Relaxed structures from a DFT study of these cases:
- a 2-atom Zn cluster on monolayer WS2
- a single Zn adatom on monolayer WS2
- a 3-atom Zn cluster on monolayer WS2
- a 4-atom Zn cluster on monolayer WS2
- a 5-atom Zn cluster on monolayer WS2
- a 6-atom Zn cluster on monolayer WS2

They can include metastable forms and reference structures, such as a clean host or a free molecule. Learned potentials proposed many of the starting structures, and made any amorphous part.

A slab (S32W16Zn6), relaxed in rev-vdW-DF2:
54
Lattice="12.6932 0 0 6.3466 10.9926 0 0 0 21.6218" pbc="T T F"
S 1.588 0.915 1.992
S 4.763 0.911 1.994
S 7.931 0.911 1.994
S 11.104 0.914 1.992
S 3.171 3.663 1.983
S 6.347 3.654 1.981
S 9.522 3.662 1.984
S 12.693 3.666 1.991
S 4.752 6.418 1.98
S 7.941 6.417 1.98
S 11.11 6.417 1.993
S 14.277 6.417 1.993
S 6.346 9.164 1.984
S 9.525 9.161 1.994
S 12.693 9.161 2.005
S 15.861 9.161 1.994
W 6.346 5.496 3.54
W 0 -0.001 3.565
W 3.174 0 3.57
W 6.346 0.003 3.577
W 9.519 0 3.57
W 1.587 2.749 3.564
W 4.757 2.748 3.562
W 7.937 2.748 3.562
W 11.106 2.748 3.564
W 3.171 5.494 3.561
W 9.522 5.493 3.561
W 12.693 5.497 3.569
W 4.762 8.248 3.562
W 7.931 8.248 3.562
W 11.104 8.243 3.577
W 14.283 8.243 3.577
S 1.585 0.917 5.143
S 4.758 0.924 5.148
S 7.935 0.923 5.148
S 11.108 0.917 5.143
S 3.177 3.667 5.139
S 6.347 3.68 5.134
S 9.517 3.666 5.139
S 12.693 3.662 5.143
S 4.773 6.405 5.134
S 7.92 6.404 5.134
S 11.101 6.407 5.147
S 14.286 6.407 5.147
S 6.346 9.156 5.141
S 9.512 9.158 5.147
S 15.874 9.158 5.148
S 12.693 9.161 5.154
Zn 4.811 4.635 7.764
Zn 7.874 4.639 7.758
Zn 6.35 7.156 7.757
Zn 6.348 2.474 8.066
Zn 9.004 7.052 8.062
Zn 16.39 7.056 8.057

A slab (S32W16Zn6), relaxed in PBEsol:
54
Lattice="12.5852 0 0 6.2926 10.8991 0 0 0 21.4378" pbc="T T F"
S 1.573 0.907 1.97
S 4.72 0.905 1.973
S 7.866 0.901 1.971
S 11.01 0.901 1.967
S 3.149 3.628 1.96
S 6.29 3.63 1.966
S 9.436 3.629 1.955
S 12.588 3.636 1.965
S 4.721 6.362 1.965
S 7.862 6.363 1.962
S 11.012 6.364 1.96
S 14.162 6.363 1.963
S 6.293 9.086 1.975
S 9.441 9.083 1.974
S 12.583 9.082 1.975
S 15.732 9.086 1.975
W 3.146 0.001 3.54
W 9.439 0.003 3.544
W 12.584 0.008 3.54
W 1.58 2.726 3.531
W 4.717 2.724 3.536
W 7.866 2.723 3.53
W 11.007 2.722 3.524
W 3.148 5.444 3.526
W 6.293 5.448 3.531
W 9.437 5.447 3.52
W 12.587 5.459 3.526
W 4.719 8.174 3.539
W 7.867 8.173 3.539
W 11.012 8.172 3.543
W 14.158 8.174 3.541
W 12.585 10.898 3.539
S 1.574 0.92 5.113
S 4.72 0.91 5.107
S 7.863 0.914 5.107
S 11.012 0.925 5.113
S 3.14 3.631 5.109
S 6.295 3.633 5.098
S 9.445 3.63 5.1
S 12.578 3.641 5.102
S 11.003 6.344 5.095
S 14.164 6.348 5.104
S 4.72 6.352 5.098
S 7.868 6.35 5.098
S 6.293 9.085 5.103
S 9.438 9.082 5.111
S 12.586 9.076 5.117
S 15.733 9.082 5.109
Zn 13.882 2.933 7.515
Zn 11.343 2.992 7.597
Zn 12.062 7.601 7.66
Zn 13.54 5.49 7.839
Zn 10.781 5.492 8.266
Zn 12.441 6.471 9.973

A slab (S32W16Zn6), relaxed in rev-vdW-DF2:
54
Lattice="12.6932 0 0 6.3466 10.9926 0 0 0 21.6218" pbc="T T F"
S 1.588 0.915 1.993
S 4.756 0.916 1.992
S 7.933 0.919 1.989
S 11.107 0.917 1.989
S 3.174 3.661 1.988
S 6.347 3.664 1.993
S 9.519 3.659 1.988
S 12.692 3.662 1.994
S 4.763 6.415 1.991
S 7.93 6.415 1.989
S 11.108 6.415 1.985
S 14.281 6.419 1.986
S 6.346 9.16 1.995
S 9.519 9.163 1.994
S 12.697 9.158 1.989
S 15.865 9.157 1.993
W 3.174 0 3.571
W 6.347 0.001 3.561
W 9.519 0.001 3.563
W 12.692 0.003 3.566
W 1.591 2.746 3.568
W 4.759 2.748 3.567
W 7.932 2.747 3.568
W 11.102 2.744 3.568
W 3.174 5.495 3.558
W 6.348 5.496 3.568
W 9.519 5.496 3.557
W 12.695 5.501 3.559
W 4.76 8.244 3.57
W 7.935 8.243 3.569
W 11.108 8.246 3.565
W 14.279 8.246 3.57
S 1.586 0.918 5.146
S 4.763 0.916 5.144
S 7.933 0.913 5.142
S 11.103 0.916 5.144
S 3.174 3.666 5.142
S 6.345 3.664 5.143
S 9.519 3.667 5.141
S 12.691 3.669 5.143
S 4.758 6.409 5.141
S 7.938 6.409 5.143
S 11.105 6.408 5.133
S 14.283 6.407 5.137
S 6.348 9.162 5.143
S 9.522 9.158 5.147
S 12.691 9.165 5.139
S 15.867 9.164 5.145
Zn 14.019 2.934 7.935
Zn 11.315 2.848 7.95
Zn 11.975 7.849 8.142
Zn 13.531 5.641 8.165
Zn 10.661 5.554 8.493
Zn 12.309 6.441 10.463
